Crystal & Space group & Case & Theory & Remark & Result & measured \\
\hline
tetragonal Sc$_3$GaN$_4$ & I4/mmm, No. 139 & - & HSE & - & ρ$_{calc}$ 4.967 g/cc; average nearest-neighbour interatomic distance 2.193 angstrom; cell length a 4.449 angstrom; c lattice constant 8.802 angstrom; ⟨d$_{NN}$⟩ (Ga site, 6-fold coordination) 2.207 angstrom & - \\
InAl3P3Sb & P3m1 & - & r²SCAN & - & ρ$_{calc}$ 3.568 g/cc; average nearest-neighbour interatomic distance 2.436 angstrom; cell length a 4.057 angstrom; c lattice constant 13.40 angstrom; ⟨d$_{NN}$⟩ (In site, 4-fold coordination) 2.532 angstrom & - \\
3C-AlN & - & under biaxial strain of -1% in the (001) plane & r²SCAN & - & ρ$_{calc}$ 3.301 g/cc; average nearest-neighbour interatomic distance 1.885 angstrom; shortest bond length from Al to its first coordination sphere 1.885 angstrom; maximum first-shell bond length around aluminum 1.885 angstrom; relative change in the (001) interplanar spacing 1.030 % & unstrained AlN (P63mc): density = 3.255 g/cm³ (ceramic, 98-99.8% purity) \\
In5AlN6 & P-4m2 & - & r²SCAN & - & ρ$_{calc}$ 6.487 g/cc; average nearest-neighbour interatomic distance 2.102 angstrom; cell length a 3.451 angstrom; c lattice constant 14.72 angstrom; ⟨d$_{NN}$⟩ (N site, 4-fold coordination) 2.121 angstrom & - \\
trigonal KScS$_2$ & P-3m1, No. 164 & - & r²SCAN & - & ρ$_{calc}$ 2.638 g/cc; average nearest-neighbour interatomic distance 2.758 angstrom; cell length a 3.806 angstrom; c lattice constant 7.435 angstrom; ⟨d$_{NN}$⟩ (K site, 6-fold coordination) 3.177 angstrom & - \\
KRbLi2I4 & Amm2 & - & r²SCAN & - & ρ$_{calc}$ 3.438 g/cc; average nearest-neighbour interatomic distance 2.981 angstrom; cell length a 8.353 angstrom; unit cell dimension b 4.687 angstrom; c lattice constant 15.94 angstrom; average distance from Rb to its 6 nearest neighbors 3.697 angstrom & - \\
tetragonal AgBSnO$_4$ & I-4, No. 82 & - & r²SCAN & - & ρ$_{calc}$ 5.356 g/cc; average nearest-neighbour interatomic distance 1.668 angstrom; cell length a 5.103 angstrom; c lattice constant 7.177 angstrom; ⟨d$_{NN}$⟩ (Sn site, 4-fold coordination) 1.958 angstrom & - \\
rhombohedral PbGeS$_2$ & R-3m, No. 166 & - & HSE & - & ρ$_{calc}$ 6.207 g/cc; average nearest-neighbour interatomic distance 2.797 angstrom; cell length a 4.008 angstrom; c lattice constant 19.84 angstrom; ⟨d$_{NN}$⟩ (Ge site, 6-fold coordination) 2.745 angstrom & - \\
tetragonal Cu$_2$ZnPbS$_4$ & I-4, No. 82 & - & r²SCAN & - & ρ$_{calc}$ 5.309 g/cc; average nearest-neighbour interatomic distance 2.335 angstrom; cell length a 5.488 angstrom; c lattice constant 10.97 angstrom; ⟨d$_{NN}$⟩ (Pb site, 4-fold coordination) 2.591 angstrom & - \\
trigonal BeS & P-3m1, No. 164 & - & r²SCAN+D3(BJ) & - & ρ$_{calc}$ 2.188 g/cc; average nearest-neighbour interatomic distance 2.081 angstrom; cell length a 3.458 angstrom; c lattice constant 6.018 angstrom; shortest Be–X distance (X any atom) 2.081 angstrom & BeS (cubic, F-43m): density = 2.36 g/cm³ (298 K) \\
tetragonal Y$_4$Zr$_4$Pb$_3$Sb & I4mm, No. 107 & - & r²SCAN & - & ρ$_{calc}$ 7.614 g/cc; average nearest-neighbour interatomic distance 3.126 angstrom; cell length a 6.213 angstrom; c lattice constant 16.54 angstrom; average distance from Pb to its 9 nearest neighbors 3.159 angstrom; average distance from Sb to its 9 nearest neighbors 3.144 angstrom & - \\
monoclinic GePtO$_4$ & P2/m, No. 10 & - & GGA-PBEsol & - & ρ$_{calc}$ 9.072 g/cc; average nearest-neighbour interatomic distance 1.920 angstrom; cell length a 4.415 angstrom; unit cell dimension b 3.035 angstrom; c lattice constant 4.532 angstrom; conventional unit cell angle β 90.17 ° & - \\
tetragonal CaRu$_2$Al$_3$ & P4/mmm, No. 123 & - & r²SCAN & - & ρ$_{calc}$ 5.452 g/cc; average nearest-neighbour interatomic distance 2.641 angstrom; cell length a 3.086 angstrom; c lattice constant 10.34 angstrom; ⟨d$_{NN}$⟩ (Ca site, 14-fold coordination) 3.258 angstrom & - \\
InGaPSb & Pmn21 & - & r²SCAN & - & ρ$_{calc}$ 5.206 g/cc; average nearest-neighbour interatomic distance 2.496 angstrom; cell length a 4.213 angstrom; unit cell dimension b 8.600 angstrom; c lattice constant 5.939 angstrom; ⟨d$_{NN}$⟩ (P site, 4-fold coordination) 2.471 angstrom & - \\
orthorhombic MgCdInBi & Pmmm, No. 47 & - & r²SCAN & - & ρ$_{calc}$ 7.500 g/cc; average nearest-neighbour interatomic distance 3.093 angstrom; average distance from Mg to its 12 nearest neighbors 3.329 angstrom; average distance from Cd to its 12 nearest neighbors 3.329 angstrom & - \\
orthorhombic Mg$_5$Cu$_3$ & Cmmm, No. 65 & - & r²SCAN & - & ρ$_{calc}$ 3.882 g/cc; average nearest-neighbour interatomic distance 2.742 angstrom; first-shell ⟨d⟩ at the Cu site 2.819 angstrom & - \\
rhombohedral CdPb$_3$Se$_3$Te & R3m, No. 160 & - & HSE & - & ρ$_{calc}$ 6.923 g/cc; average nearest-neighbour interatomic distance 2.746 angstrom; cell length a 10.20 angstrom; c lattice constant 8.772 angstrom; ⟨d$_{NN}$⟩ (Pb site, 4-fold coordination) 3.032 angstrom & - \\
rhombohedral Mn$_2$CuMoO$_6$ & R3, No. 146 & - & GGA-PBEsol & - & ρ$_{calc}$ 5.988 g/cc; average nearest-neighbour interatomic distance 1.930 angstrom; cell length a 4.985 angstrom; c lattice constant 14.12 angstrom; ⟨d$_{NN}$⟩ (Cu site, 6-fold coordination) 2.155 angstrom & - \\
tetragonal La$_2$Cr$_2$O$_3$Se$_2$ & I4/mmm, No. 139 & - & r²SCAN & not the ground state & ρ$_{calc}$ 6.152 g/cc; average nearest-neighbour interatomic distance 2.357 angstrom; cell length a 4.111 angstrom; c lattice constant 18.77 angstrom; ⟨d$_{NN}$⟩ (Se site, 4-fold coordination) 2.750 angstrom & - \\
trigonal LuF$_3$ & P-3m1, No. 164 & - & r²SCAN & - & ρ$_{calc}$ 6.971 g/cc; average nearest-neighbour interatomic distance 2.207 angstrom; cell length a 3.866 angstrom; c lattice constant 4.268 angstrom; shortest Lu–X distance (X any atom) 2.134 angstrom & LuF3 (Pnma): density = 8.33 g/cm³ \\
rhombohedral NaAlS$_2$ & R3m, No. 160 & - & r²SCAN & - & ρ$_{calc}$ 2.632 g/cc; average nearest-neighbour interatomic distance 2.536 angstrom; cell length a 3.536 angstrom; c lattice constant 19.94 angstrom; ⟨d$_{NN}$⟩ (Al site, 6-fold coordination) 2.434 angstrom & - \\
YTeF & P4/nmm & - & HSE & - & ρ$_{calc}$ 5.183 g/cc; average nearest-neighbour interatomic distance 2.876 angstrom; cell length a 4.855 angstrom; c lattice constant 6.401 angstrom; ⟨d$_{NN}$⟩ (Te site, 4-fold coordination) 3.020 angstrom & - \\
orthorhombic Cs$_4$BiAsSb$_4$ & Fmm2, No. 42 & - & r²SCAN & - & ρ$_{calc}$ 4.417 g/cc; average nearest-neighbour interatomic distance 3.203 angstrom; cell length a 10.12 angstrom; unit cell dimension b 11.40 angstrom; c lattice constant 16.98 angstrom; first-shell ⟨d⟩ at the Cs site 4.057 angstrom & - \\
triclinic MgGa$_2$S$_3$Te & P1, No. 1 & - & r²SCAN & - & ρ$_{calc}$ 3.706 g/cc; average nearest-neighbour interatomic distance 2.361 angstrom; cell length a 5.618 angstrom; unit cell dimension b 5.838 angstrom; c lattice constant 6.497 angstrom; average distance from S to its 3 nearest neighbors 2.357 angstrom & - \\
rhombohedral NaScTi$_2$O$_6$ & R3, No. 146 & - & r²SCAN & - & ρ$_{calc}$ 3.949 g/cc; average nearest-neighbour interatomic distance 1.923 angstrom; cell length a 5.248 angstrom; c lattice constant 13.73 angstrom; average distance from Ti to its 6 nearest neighbors 1.990 angstrom & - \\
tetragonal TiRh$_2$Al$_3$ & P4/mmm, No. 123 & - & r²SCAN & - & ρ$_{calc}$ 6.527 g/cc; average nearest-neighbour interatomic distance 2.610 angstrom; cell length a 2.944 angstrom; c lattice constant 9.822 angstrom; ⟨d$_{NN}$⟩ (Rh site, 8-fold coordination) 2.570 angstrom & - \\
Rb3OBr & Pm-3m & - & r²SCAN & - & ρ$_{calc}$ 3.540 g/cc; average nearest-neighbour interatomic distance 2.971 angstrom; cell length a 5.488 angstrom; ⟨d$_{NN}$⟩ (Rb site, 2-fold coordination) 2.744 angstrom & - \\
trigonal Ga$_4$Sb$_3$As & P3m1, No. 156 & - & r²SCAN & - & ρ$_{calc}$ 5.465 g/cc; average nearest-neighbour interatomic distance 2.578 angstrom; cell length a 4.245 angstrom; c lattice constant 14.00 angstrom; ⟨d$_{NN}$⟩ (Sb site, 4-fold coordination) 2.632 angstrom & - \\
monoclinic LuHf$_3$Pd$_4$ & Cm, No. 8 & - & r²SCAN & - & ρ$_{calc}$ 12.44 g/cc; average nearest-neighbour interatomic distance 2.762 angstrom; cell length a 6.757 angstrom; unit cell dimension b 8.778 angstrom; c lattice constant 5.397 angstrom; conventional unit cell angle β 108.6 ° & - \\
CrW3Sb8 & P422 & - & r²SCAN & not the ground state & ρ$_{calc}$ 10.31 g/cc; average nearest-neighbour interatomic distance 2.876 angstrom; cell length a 6.628 angstrom; c lattice constant 5.782 angstrom; average distance from Cr to its 10 nearest neighbors 2.910 angstrom; average distance from W to its 10 nearest neighbors 2.887 angstrom & - \\
Y2TiMoO8 & I-4 & - & HSE & - & ρ$_{calc}$ 5.152 g/cc; average nearest-neighbour interatomic distance 1.891 angstrom; cell length a 5.128 angstrom; c lattice constant 11.02 angstrom; ⟨d$_{NN}$⟩ (Ti site, 4-fold coordination) 1.836 angstrom & - \\
monoclinic Ag$_2$CdSnSeSTe$_2$ & Cm, No. 8 & - & r²SCAN & - & ρ$_{calc}$ 5.645 g/cc; average nearest-neighbour interatomic distance 2.589 angstrom; cell length a 8.575 angstrom; unit cell dimension b 8.908 angstrom; c lattice constant 7.575 angstrom; conventional unit cell angle β 124.2 ° & - \\